Calculated properties

splitting of Si(CH3)F2–OSiH3 (a cluster mimicking low-k organosilica) at the Si–O bond by F⁻ in water, 3 further explicit waters, etchant at 1 mol/L, associative path
functional: ωB97M-V/SMD//B3LYP-D4
remark: this method missed its lab check; the change with temperature is unreliable; rough, as its top isn't a saddle
Gibbs energy barrier at 80 °C (largest rise from the reactants or any minimum reached first): 86.9 kJ/mol
log10 of the Eyring rate per bond in s⁻¹ (80 °C, 1 mol/L of etchant): 0.0

wet chemical oxidation of the Si-Ge bond in SiGe (cluster model SiH2(GeH3)-GeH3) by aqueous H2O2, 6 further explicit waters, etchant at 1 mol/L, multistep oxidation
functional: ωB97M-V/SMD//B3LYP-D4
remark: this method missed its lab check; the change with temperature is unreliable; ωB97M-V's barriers for Ge and SiGe are far above those from measured etch rates
Gibbs energy barrier at 80 °C (largest rise from the reactants or any minimum reached first): 135.0 kJ/mol
log10 of the Eyring rate per bond in s⁻¹ (80 °C, 1 mol/L of etchant): -7.1

the aqueous cleavage of the Si-N bond of Si(NH2)3-NH2 (a cluster model of silicon nitride) by HF2⁻, no further explicit waters, etchant at 1 mol/L, associative path
functional: ωB97M-V/SMD//B3LYP-D4
remark: this method missed its lab check; the change with temperature is unreliable; with so few waters the barrier may be far off; ωB97M-V's Si-N barriers are far below those from measured etch rates
Gibbs energy barrier at 80 °C (largest rise from the reactants or any minimum reached first): 73.9 kJ/mol
log10 of the Eyring rate per bond in s⁻¹ (80 °C, 1 mol/L of etchant): 1.9

Si(CH3)2-O Si-O bond of the ring Si(CH3)2O(SiH2O)3 (a low-k organosilicate cluster model) cleaved by HF2⁻ in water, 3 further explicit waters, etchant at 1 mol/L, associative path
functional: ωB97M-V/SMD//B3LYP-D4
remark: this method missed its lab check; the change with temperature is unreliable
Gibbs energy barrier at 80 °C (largest rise from the reactants or any minimum reached first): 82.2 kJ/mol
log10 of the Eyring rate per bond in s⁻¹ (80 °C, 1 mol/L of etchant): 0.7

aqueous-phase scission of the zirconium–oxygen bond in Zr(OH)3-OZr(OH)3 (a molecular model for ZrO2) by H3PO4, 2 further explicit waters, etchant at 1 mol/L, a path on which the metal first binds the new group
functional: ωB97M-V/SMD//B3LYP-D4
remark: this method missed its lab check; the change with temperature is unreliable; another path, with a much lower barrier, may be taken instead; the metal has fewer neighbors than in many solids, so may react far more easily than its film; the metal may hold too few waters; ωB97M-V's barriers on metals are below measured ones; forms with a further bridge, which can be much lower, were left out
Gibbs energy barrier at 80 °C (largest rise from the reactants or any minimum reached first): 51.1 kJ/mol
log10 of the Eyring rate per bond in s⁻¹ (80 °C, 1 mol/L of etchant): 5.3
Gibbs energy barrier at 160 °C (largest rise from the reactants or any minimum reached first): 51.9 kJ/mol
log10 of the Eyring rate per bond in s⁻¹ (160 °C, 1 mol/L of etchant): 6.7

aqueous-phase scission of the indium–arsenic bond in In(OH)2(H2O)-AsH2 (a molecular model for InAs) by HF, no further explicit waters, etchant at 1 mol/L, a path on which the metal first binds the new group
functional: ωB97M-V/SMD//B3LYP-D4
remark: this method missed its lab check; the change with temperature is unreliable; the metal has fewer neighbors than in many solids, so may react far more easily than its film; the metal may hold too few waters; ωB97M-V's barriers on metals are below measured ones
Gibbs energy barrier at 80 °C (largest rise from the reactants or any minimum reached first, even off the path): 121.0 kJ/mol
log10 of the Eyring rate per bond in s⁻¹ (80 °C, 1 mol/L of etchant): -5.0

reaction of H3O⁺(aq) with the AlN model cluster Al(OH)2(H2O)-NH2 that hydrolyzes the Al–N bond, 3 further explicit waters, etchant at 1 mol/L, hydrolysis
functional: ωB97M-V/SMD//B3LYP-D4
remark: this method missed its lab check; the change with temperature is unreliable; the metal has fewer neighbors than in many solids, so may react far more easily than its film; the metal may hold too few waters; ωB97M-V's barriers on metals are below measured ones
Gibbs energy barrier at 80 °C (largest rise from the reactants or any minimum reached first): 43.0 kJ/mol
log10 of the Eyring rate per bond in s⁻¹ (80 °C, 1 mol/L of etchant): 6.5
Gibbs energy barrier at 160 °C (largest rise from the reactants or any minimum reached first): 59.4 kJ/mol
log10 of the Eyring rate per bond in s⁻¹ (160 °C, 1 mol/L of etchant): 5.8

the aqueous oxidation of the Ge-Ge bond of Ge(GeH3)(OH)F-GeH3 (a cluster model of germanium) by H2O2, 3 further explicit waters, etchant at 1 mol/L, multistep oxidation
functional: ωB97M-V/SMD//B3LYP-D4
remark: this method missed its lab check; the change with temperature is unreliable; ωB97M-V's barriers for Ge and SiGe are far above those from measured etch rates
Gibbs energy barrier at 80 °C (largest rise from the reactants or any minimum reached first): 130.7 kJ/mol
log10 of the Eyring rate per bond in s⁻¹ (80 °C, 1 mol/L of etchant): -6.5

the aqueous cleavage of the Si-N bond of Si(NH2)2-NH in the ring Si(NH2)2NH(SiH2NH)3 (a cluster model of silicon nitride) by water, 3 further explicit waters, in pure water, associative path
functional: ωB97M-V/SMD//B3LYP-D4
remark: this method missed its lab check; the change with temperature is unreliable; ωB97M-V's Si-N barriers are far below those from measured etch rates
Gibbs energy barrier at 80 °C (largest rise from the reactants or any minimum reached first): 95.1 kJ/mol
log10 of the Eyring rate per bond in s⁻¹ (80 °C, in pure water): -1.2
Gibbs energy barrier at 160 °C (largest rise from the reactants or any minimum reached first): 110.0 kJ/mol
log10 of the Eyring rate per bond in s⁻¹ (160 °C, in pure water): -0.3

the aqueous oxidation of the Zn-Se bond of Zn(OH)(H2O)2-SeH (a cluster model of ZnSe) by H2O2, 3 further explicit waters, etchant at 1 mol/L, multistep oxidation
functional: ωB97M-V/SMD//B3LYP-D4
remark: this method missed its lab check; the change with temperature is unreliable; probably too high, as this functional overestimates saddles with a long O-O bond; the metal has fewer neighbors than in many solids, so may react far more easily than its film; the metal may hold too few waters; ωB97M-V's barriers on metals are below measured ones
Gibbs energy barrier at 80 °C (largest rise from the reactants or any minimum reached first): 125.0 kJ/mol
log10 of the Eyring rate per bond in s⁻¹ (80 °C, 1 mol/L of etchant): -5.6

the aqueous cleavage of the Ga-O bond of Ga(OH)2(H2O)-OSn(OH)3 (a cluster model of an oxide of In, Ga, Zn or Sn, such as IGZO or ITO) by acid hydrolysis with H3O⁺, 3 further explicit waters, etchant at 1 mol/L, hydrolysis
functional: ωB97M-V/SMD//B3LYP-D4
remark: this method missed its lab check; the change with temperature is unreliable; a structure keeps a stray imaginary mode; the metal has fewer neighbors than in many solids, so may react far more easily than its film; the metal may hold too few waters; ωB97M-V's barriers on metals are below measured ones; forms with a further bridge, which can be much lower, were left out
Gibbs energy barrier at 80 °C (largest rise from the reactants or any minimum reached first): 44.5 kJ/mol
log10 of the Eyring rate per bond in s⁻¹ (80 °C, 1 mol/L of etchant): 6.3
Gibbs energy barrier at 160 °C (largest rise from the reactants or any minimum reached first): 44.7 kJ/mol
log10 of the Eyring rate per bond in s⁻¹ (160 °C, 1 mol/L of etchant): 7.6

aqueous-phase scission of the silicon–oxygen bond in Si(OSiH3)F2-OSiH3 (a molecular model for SiO2) by H3PO4, 2 further explicit waters, etchant at 1 mol/L, associative path
functional: ωB97M-V/SMD//B3LYP-D4
remark: this method missed its lab check; the change with temperature is unreliable
Gibbs energy barrier at 80 °C (largest rise from the reactants or any minimum reached first): 69.9 kJ/mol
log10 of the Eyring rate per bond in s⁻¹ (80 °C, 1 mol/L of etchant): 2.5
Gibbs energy barrier at 160 °C (largest rise from the reactants or any minimum reached first): 85.3 kJ/mol
log10 of the Eyring rate per bond in s⁻¹ (160 °C, 1 mol/L of etchant): 2.7

aqueous hydrolysis of the Si-O bond of Si(NH2)3-OSiH3 (SiON cluster model) assisted by NH3, 3 further explicit waters, etchant at 1 mol/L, associative path
functional: ωB97M-V/SMD//B3LYP-D4
remark: this method missed its lab check; the change with temperature is unreliable; probably overstates the barrier, as another protonated group would leave first
Gibbs energy barrier at 80 °C (largest rise from the reactants or any minimum reached first, even off the path): 74.9 kJ/mol
log10 of the Eyring rate per bond in s⁻¹ (80 °C, 1 mol/L of etchant): 1.8

the aqueous cleavage of the Si-O bond of Si(OSiH3)(OH)2-OH (a cluster model of SiO2) by H3PO4 with H3O⁺, 3 further explicit waters, etchant at 1 mol/L, its parts already together, associative path
functional: ωB97M-V/SMD//B3LYP-D4
remark: this method missed its lab check; the change with temperature is unreliable
Gibbs energy barrier at 80 °C (largest rise from the reactants or any minimum reached first): 79.2 kJ/mol
log10 of the Eyring rate per bond in s⁻¹ (80 °C, 1 mol/L of preassociated etchant): 1.1
Gibbs energy barrier at 160 °C (largest rise from the reactants or any minimum reached first): 96.1 kJ/mol
log10 of the Eyring rate per bond in s⁻¹ (160 °C, 1 mol/L of preassociated etchant): 1.4

the aqueous cleavage of the Si-O bond of SiF3-OSiH3 (a cluster model of SiO2) by OH⁻, 6 further explicit waters, etchant at 1 mol/L, associative path
functional: ωB97M-V/SMD//B3LYP-D4
remark: this method missed its lab check; the change with temperature is unreliable
Gibbs energy barrier at 80 °C (largest rise from the reactants or any minimum reached first): 54.2 kJ/mol
log10 of the Eyring rate per bond in s⁻¹ (80 °C, 1 mol/L of etchant): 4.8

aqueous-phase scission of the silicon–oxygen bond in Si(OSiH3)(OH)2-OSiH3 (a molecular model for SiO2) by H3PO4, 6 further explicit waters, etchant at 1 mol/L, associative path
functional: ωB97M-V/SMD//B3LYP-D4
remark: this method missed its lab check; the change with temperature is unreliable
Gibbs energy barrier at 80 °C (largest rise from the reactants or any minimum reached first): 84.6 kJ/mol
log10 of the Eyring rate per bond in s⁻¹ (80 °C, 1 mol/L of etchant): 0.4
Gibbs energy barrier at 160 °C (largest rise from the reactants or any minimum reached first): 103.4 kJ/mol
log10 of the Eyring rate per bond in s⁻¹ (160 °C, 1 mol/L of etchant): 0.5

cleavage of the SiHF-Si back bond (the Si-Si bond) by aqueous HF and H3O⁺ on an edge of a ten-atom Si cluster capped with H, representing a Si(100) face, 3 further explicit waters, etchant at 1 mol/L, its parts already together, associative path
functional: ωB97M-V/SMD//B3LYP-D4
remark: this method missed its lab check; the change with temperature is unreliable; B3LYP-D4 and ωB97M-V disagree, so the saddle may be misplaced
Gibbs energy barrier at 80 °C (largest rise from the reactants or any minimum reached first): 110.2 kJ/mol
log10 of the Eyring rate per bond in s⁻¹ (80 °C, 1 mol/L of preassociated etchant): -3.4

aqueous-phase attack of the OH⁻ ion that cleaves the Si–N bond of Si(NH2)3-NH2 (a cluster representing silicon nitride), 6 further explicit waters, etchant at 1 mol/L, associative path
functional: ωB97M-V/SMD//B3LYP-D4
remark: this method missed its lab check; the change with temperature is unreliable; ωB97M-V's Si-N barriers are far below those from measured etch rates
Gibbs energy barrier at 80 °C (largest rise from the reactants or any minimum reached first): 64.7 kJ/mol
log10 of the Eyring rate per bond in s⁻¹ (80 °C, 1 mol/L of etchant): 3.3

Si-Si bond oxidation of Si(OH)3-Si(SiH3)2GeH3 (SiGe cluster model) by peracetic acid in aqueous solution, 3 further explicit waters, etchant at 1 mol/L, multistep oxidation
functional: ωB97M-V/SMD//B3LYP-D4
remark: this method missed its lab check; the change with temperature is unreliable
Gibbs energy barrier at 80 °C (largest rise from the reactants or any minimum reached first): 80.1 kJ/mol
log10 of the Eyring rate per bond in s⁻¹ (80 °C, 1 mol/L of etchant): 1.0

Ge–Si bond scission in aqueous GeH3-SiH3, a molecular model of SiGe, by H2O with the aid of H3PO4, 3 further explicit waters, etchant at 1 mol/L, direct path with no adduct
functional: ωB97M-V/SMD//B3LYP-D4
remark: this method missed its lab check; the change with temperature is unreliable; ωB97M-V's barriers for Ge and SiGe are far above those from measured etch rates
Gibbs energy barrier at 80 °C (largest rise from the reactants or any minimum reached first): 203.2 kJ/mol
log10 of the Eyring rate per bond in s⁻¹ (80 °C, 1 mol/L of etchant): -17.2
Gibbs energy barrier at 160 °C (largest rise from the reactants or any minimum reached first): 216.5 kJ/mol
log10 of the Eyring rate per bond in s⁻¹ (160 °C, 1 mol/L of etchant): -13.2

the aqueous oxidation of the Ge-Ge bond of GeH-Ge at a corner of a ten-atom cage cut from germanium and capped with H, as on a (111) face (a cluster model of germanium) by HO2⁻, 3 further explicit waters, etchant at 1 mol/L, multistep oxidation
functional: ωB97M-V/SMD//B3LYP-D4
remark: this method missed its lab check; the change with temperature is unreliable; ωB97M-V's barriers for Ge and SiGe are far above those from measured etch rates
Gibbs energy barrier at 80 °C (largest rise from the reactants or any minimum reached first): 128.0 kJ/mol
log10 of the Eyring rate per bond in s⁻¹ (80 °C, 1 mol/L of etchant): -6.1

cleavage of the Si–N bond of the silicon nitride cluster model Si(NH2)2(OH)-NHSiH3 by H3PO4 in aqueous solution, 3 further explicit waters, etchant at 1 mol/L, associative path
functional: ωB97M-V/SMD//B3LYP-D4
remark: this method missed its lab check; the change with temperature is unreliable; probably overstates the barrier, as another protonated group would leave first; ωB97M-V's Si-N barriers are far below those from measured etch rates
Gibbs energy barrier at 80 °C (largest rise from the reactants or any minimum reached first): 56.6 kJ/mol
Gibbs energy barrier at 160 °C (largest rise from the reactants or any minimum reached first): 58.7 kJ/mol